First-principles data

Calculations on Cu incorporated on the Hf sublattice in ordered Hf<sub>0.5</sub>Zr<sub>0.5</sub>O<sub>2</sub> (Pc) (polar orthorhombic phase, Hf and Zr in alternate (001) planes, charge +2, spin 3/2, about C1 symmetry, nucleus: O with 1 Hf at 2.04 Å, 1 Zr at 2.15 Å and 1 O at 2.31 Å, 2.88 Å from the atom with the most spin) with r²SCAN on HSE06 geometries (remark: a lower, rearranged state exists; in a test radical the isotropic part was over 25% off the all-electron value) yield an isotropic hyperfine parameter a for ¹⁷O of -27.1 MHz and a ¹⁷O anisotropic hfi parameter (A∥ − a)/2 of -34.7 MHz.